With revPBE, we obtain for Sr2HfPbO6 (strontium hafnium lead oxide) (Fm-3m) a conduction-band effective mass of 0.31 m₀. With HSE06@PBE, we obtain for BaPbZr2O6 (barium lead zirconium oxide) (Pmm2) a computed band gap Eg of 4.9 eV. Calculations on C15 ZrZn2 (Fd-3m) (at 5 GPa) with DFT (PBEsol) yield a lowest zone-center optical phonon frequency (negative if imaginary) of 108.0 cm-1. With DFT (PBEsol), we obtain for CsCu2Br3 (Cmcm) (+0.5% uniaxial strain along [010]) a conduction-band effective mass of 0.31 m₀. With MACE-MPA-0 (machine-learned potential), we obtain for In2GaAlO6 (indium gallium aluminum oxide) (Cm) a lowest zone-center optical phonon frequency (negative if imaginary) of 32.70 cm-1. Calculations on rock-salt GeC (Fm-3m) with r2SCAN meta-GGA yield a volume of 10 A^3/atom. With r2SCAN meta-GGA, we obtain for CaMg2As2 (calcium magnesium arsenide) (P-3m1) an elastic stiffness c13 of 25.70 GPa, an elastic stiffness c33 of 95.86 GPa, an elastic stiffness c44 of 43.44 GPa, a Hill-averaged Poisson ratio of 0.202, a longitudinal acoustic velocity (polycrystalline average) of 5.677 km/s and a polycrystalline transverse sound velocity of 3.469 km/s. Calculations on Cd5MgSe3Te3 (P3m1) (uniaxial strain ∥ [0001]: +0.5%) with vdW-DF2 yield a computed smallest valence-to-conduction band gap at the same k-point of 0.311 eV.